First-principles data

* aqueous cleavage of the In-O bond of In(OH)2(H2O)-OZn(OH)(H2O)2 (a cluster model of an oxide of In, Ga, Zn or Sn, such as IGZO or ITO) by HCl, 3 further explicit waters, etchant at 1 mol/L, its parts already together, a path on which the metal first binds the new group: PBE0-D3(BJ)/SMD//B3LYP-D4 (remark: this method missed its lab check; includes the metal's uptake of water; the metal may hold too few waters; forms with a further bridge, which can be much lower, were left out) free energy of the product complex with respect to the isolated reactants at 25 °C -62.8 kJ mol⁻¹
* gas-phase reaction SnCl3(NCO) → SnCl3 + NCO: PBE0-D3(BJ) (remark: not checked against measurements) bond dissociation enthalpy (BDE) at 298 K 331.1 kJ mol⁻¹, entropy change of the reaction at 298 K and 1 bar 155 J/(mol K)
* the gas-phase dissociative ionization e⁻ + AlMe2(tBu) → AlMe(tBu)⁺ + CH3 + 2 e⁻: ωB97M-V//ωB97X-D3(BJ) (remark: not checked against measurements) thermochemical onset at 0 K 9.48 eV
* Nb4N5 (I4/m), r2SCAN structure: r2SCAN+SOC G/A (ballistic) across (001) 0.759 ×10¹⁵ S/m², G/A (ballistic) across (100) 0.258 ×10¹⁵ S/m², G/A (ballistic) across (110) 0.273 ×10¹⁵ S/m², G/A (ballistic) across (101) 0.691 ×10¹⁵ S/m², G/A (ballistic) across (111) 0.642 ×10¹⁵ S/m²
* gas-phase reaction AlCl3(thf) → AlCl3 + THF, thf: tetrahydrofuran: a collision-limit estimate on PBE0-D3(BJ) (remark: not checked against measurements) log10(k∞,max/s⁻¹) at 200 °C 1.8, log10(k∞,max/s⁻¹) at 300 °C 4.7, log10(k∞,max/s⁻¹) at 400 °C 6.7
* SiFI3(ads) → SiFI2(ads) + I(ads) on NiSi(111): non-spin-polarized r2SCAN+rVV10//rev-vdW-DF2 in VASP (remark: the same calculation in rev-vdW-DF2 missed its lab check; these minima needn't be the lowest) activation barrier of the forward step, referenced to the local minimum just before the saddle point 0.151 eV, reverse barrier from the local minimum just after the transition state 1.735 eV
* gas-phase reaction Rh(CH2CHCH2)3 → Rh(CH2CHCH2)2 + CH2CHCH2: a collision-limit estimate on ωB97M(2)//PBE0-D3(BJ) with Lindemann falloff (remark: not checked against measurements; far from the other functionals) log10 of the upper limit to the rate constant in s⁻¹ at 300 °C in 100 Pa of N2 -3.7
* ionization of [Ni(SO4)(H2O)5] in water to its conjugate base [Ni(SO4)(OH)(H2O)4]⁻ and H⁺, ligand, in any protonation state: sulfate: ωB97M-V/SMD//B3LYP-D4 with 12 explicit outer waters (remark: this method missed its lab check; the method's mean absolute error on like measurements is 1.6 log units) ionisation constant pKa at 25 °C 10.7, standard-state reaction Gibbs free energy (25 °C) 60.8 kJ mol⁻¹
* gas-phase reaction Mo(cyclo[CH2CHCHCHCHCHCH])(CO)2 + cyclo[NHSiH2NHSiH2] → MoH(cyclo[CH2CHCHCHCHCHCH])(cyclo[NSiH2NHSiH2])(CO)2, second reactant: a molecular model of a silazane ring of two Si; surface modeled: silicon nitride: ωB97X-D3(BJ) (remark: a structure keeps a stray imaginary mode) length of the hydrogen–nitrogen bond that reacts in the second reactant 1.00 Å, Mayer bond order of the reacting H-N bond in the second reactant 0.96
* the gas-phase dissociation Co(MeCp)H⁻ → CoH⁻ + MeCp: ωB97M-V//ωB97X-D3(BJ) (remark: not checked against measurements; a ground state's spin is unsure) 0 K dissociation energy 3.64 eV
* perovskite polymorph of CaTiO3, (001) film at -2% biaxial strain, space group Pm, pseudocubic axes a ≤ b: PBEsol (remark: the same calculation in PBEsol on the r2SCAN+rVV10 structure missed its lab check) aa component of the electronic dielectric tensor 6.17, ε^∞_bb 6.16, optical dielectric constant along the c axis 5.78
* hexagonal gallium(III) nitride, nitrogen–gallium divacancy (V_N–V_Ga), charge +3, spin 3/2, about Cs symmetry, nucleus: Ga with 4 N at 1.93 to 1.94 Å, 1.94 Å from the atom with the most spin, mean of 2 alike, the lower in isotropic coupling's size of 2 such: PBEsol on HSE06 geometries (remark: a state with opposed spins is lower; the ground state is unsure; the sign means little, as η is near 1) nuclear quadrupole coupling constant (NQCC) of gallium-69 -5.85 MHz
* TaC (tantalum monocarbide) (Fm-3m), vacancy-mediated nickel diffusion, on C's site, paired with a vacancy of C, rich limits set by the pure elements or spontaneous vacancies, ignoring other compounds: optB86b-vdW on r2SCAN geometries (remark: the same calculation in r2SCAN missed its lab check; diffusion in real samples may be far faster) Q with thermal equilibrium vacancies (Ta-rich limit) 2.68 eV, Q with thermal equilibrium vacancies (C-rich limit) 3.28 eV
* clean Ir(111) surface, reaction BuSH → C4H9S* + H* (by C-H scission; BuSH = butanethiol), 1.02 nm² cell: r2SCAN+rVV10 (remark: not checked against measurements) ΔE_rxn (separated reactants → adsorbed products, surface annealed) -2.02 eV
* amorphous Al2O3 with 7.2 OH/nm², reaction Mo(CO)6 → Mo(CO)5* + CO at a full inhibitor layer of (dimethylamino)dimethyl(octyl)silane (bound by SiMe2(nOct)(NMe2) + H* → SiC10H23* + C2H7N; 2.7 per nm²), 1.11 nm² cell, gas at 10 Pa: transition-state theory on rev-vdW-DF2//r2SCAN+rVV10 (remark: not checked against measurements; from a constrained structure, not a true saddle; one patch of a glass that a learned potential made; the slab has a lower form; with estimated vibrations) activation energy for reaction out of the adsorbed state from the Arrhenius equation at 250 °C 6.62 eV, log10 of the first-order rate constant for reaction of the adsorbed species, in s⁻¹, at 250 °C -51.5, log10 of the probability of reaction per gas-surface collision at 250 °C -62.1
* (Pb, H) co-doped anatase TiO2 (1 Pb_Ti + 2 H_i in 8 f.u.), lowest arrangement found, stress-free: HSE06 on r2SCAN+rVV10 geometries (remark: the same calculation in r2SCAN+rVV10 missed its lab check; these methods wrongly put other TiO2 phases below rutile) energy relative to rutile -117.5 meV per formula unit
* a-In–Ga–Zn–O with cation ratio In:Ga:Zn = 2:1:3, Zn atom (bonded to 4 O at 1.96 to 1.98 Å), defect-free, quenched sample 1: HSE06 on r2SCAN geometries (remark: such values missed their lab check; a learned potential made the glass) QCC C_Q for Zn-67 33.5 MHz
* amorphous In-Zn oxide (In:Zn = 5:1), In atom (neighbours O at 2.10, 2.12, 2.19, 2.19 and 2.29 Å; nearest metal Zn at 3.01 Å; 3.67 Å from the defect) at an O vacancy (charge +1; the missing O was bonded to 4 In; nearest metals In at 1.9 Å, In at 2.1 Å, In at 2.4 Å, In at 2.9 Å and In at 3.7 Å): LAK on r2SCAN geometries (remark: not checked against measurements; a learned potential made the glass; it may ionize in a larger cell; the isotropic part lacks core polarization; this form is never the stable one in HSE06) ¹¹⁵In isotropic hyperfine coupling constant 44.4 MHz, A_min(¹¹⁵In) (hyperfine principal value of smallest magnitude) 43.6 MHz, A_mid(¹¹⁵In) (hyperfine principal value of intermediate magnitude) 44.0 MHz, largest-magnitude eigenvalue of the In-115 hyperfine matrix 45.7 MHz
* amorphous In-Ga-Zn oxide (In:Ga:Zn = 1:3:2), 96 O atoms, defect-free, quenched sample 4: r2SCAN (remark: not checked against measurements; a learned potential made the glass) standard deviation of the initial-state O 1s core-level shift across atoms 0.38 eV, min. O 1s ΔEB (initial state, vs. mean) -0.70 eV, maximum initial-state O 1s binding-energy shift relative to the mean over these atoms 0.98 eV
* hydrogen-passivated silicon (001) 2×1 surface with one buried P atom just under the reaction site, reaction PH3(g) + H* → PH2* + H2(g) (exchange with a surface group; the two bonds swap partners) at a surface Si atom, 2.36 nm² cell: transition-state theory on HSE06-D3(BJ)//r2SCAN+rVV10 (remark: not checked against measurements; its electronic state is in doubt) base-10 logarithm of the per-site rate (s⁻¹, per free site) of barrier crossing from the gas at 1 Torr and 400 °C -9.6, base-10 logarithm of the per-site rate (s⁻¹, per free site) of barrier crossing from the gas at 1 Torr and 600 °C -6.5, base-10 logarithm of the per-site rate (s⁻¹, per free site) of barrier crossing from the gas at 1 Torr and 800 °C -4.5, base-10 logarithm of the per-site rate (s⁻¹, per free site) of barrier crossing from the gas at 1 Torr and 1000 °C -3.1, log₁₀ of the first-order rate constant for reaction from the adsorbed state, in s⁻¹, at 400 °C -2.2, log₁₀ of the first-order rate constant for reaction from the adsorbed state, in s⁻¹, at 600 °C 1.2
* displacement of 2 H2O from [Pb(H2O)6]²⁺(aq) by HO2⁻(aq) to form [Pb(HO2)(H2O)4]⁺(aq), ligand, in any protonation state: peroxide: r2SCAN-D4/SMD//B3LYP-D4 with no outer waters (remark: the same calculation in ωB97M-V/SMD missed its lab check; the method's mean absolute error on like measurements is 8.8 log units) base-10 logarithm of the binding constant K at 25 °C 13.3
* O-vacancy defect in a-In-Ga-Zn-O of metal composition In:Ga:Zn = 2:1:1 (atomic), mean over samples: r2SCAN + transition-state theory (remark: a learned potential made the glass; not checked against measurements) trap-limited defect diffusivity at 100 °C as log10(D in cm²/s), EF at the CBM, trapping in charge state 0 -19.3, trap-limited defect diffusivity at 200 °C as log10(D in cm²/s), EF at the CBM, trapping in charge state 0 -15.5, trap-limited defect diffusivity at 300 °C as log10(D in cm²/s), EF at the CBM, trapping in charge state 0 -13.1, trap-limited defect diffusivity at 400 °C as log10(D in cm²/s), EF at the CBM, trapping in charge state 0 -11.4
* fivefold-coordinated site on GaF3(01-12), reaction Ga* + F* + HCOOH(g) → Ga(HCOO)* + HF(g) at a top Ga atom (originally bonded to 5 F), 2.01 nm² cell: r2SCAN+rVV10 (remark: not checked against measurements) ΔE of ligand uptake -1.15 eV
* gas-phase dissociative ionization e⁻ + Et2S → CH3CH2S + C2H5⁺ + 2 e⁻, parent molecule: diethyl sulfide: ωB97M-V//ωB97X-D3(BJ) (remark: not checked against measurements) thermochemical onset at 0 K 11.04 eV